{"compound": "NaCu2PSe4", "space_group": "I-42m", "method": "PET-MAD-S 1.6+D3(BJ) (machine-learned potential)", "remark": "without LO-TO splitting", "highest-frequency Γ mode without LO–TO splitting [cm^-1]": 391}
{"compound": "monoclinic HfPtSe2Te2", "space_group": "#8", "method": "HSE06+D3(BJ)", "average volume per atom [A^3/atom]": 23.7}
{"compound": "cubic AgInMgNi", "space_group": "#216", "method": "MACE-MPA-0 (machine-learned potential)", "average volume per atom [A^3/atom]": 17.0}
{"compound": "cubic Cu7Ge", "space_group": "#225", "system": "+0.75% shear strain between [110] and [001]", "method": "GGA-PBEsol", "bulk resistivity at room temperature [uOhm cm]": 5.8}
{"compound": "tetragonal CdGeSe4Zn", "space_group": "#82", "method": "r²SCAN", "unit-cell edge length a [Å]": 5.533, "lattice parameter c [Å]": 11.75, "density [g cm⁻³]": 5.229, "average nearest-neighbor distance [Å]": 2.435, "shortest Se–X distance (X in the first shell) [Å]": 2.382, "longest Se bond length in the first coordination shell [Å]": 2.643}
{"compound": "ZrP2O6F2", "space_group": "P-3m1", "system": "+3% biaxial strain in the (0001) plane", "method": "HSE06+D3(BJ)", "average volume per atom [A^3/atom]": 13.6}
{"compound": "rhombohedral BeCd2S4Zn", "space_group": "#160", "method": "PET-OMAD-S+D3(BJ) (machine-learned potential)", "minimum optical phonon frequency ω_min at the Γ point (imaginary modes negative) [cm^-1]": 30.94}
{"compound": "rhombohedral HgS2Se3Zn4", "space_group": "#160", "method": "r²SCAN", "effective mass of electrons [m0]": 0.13}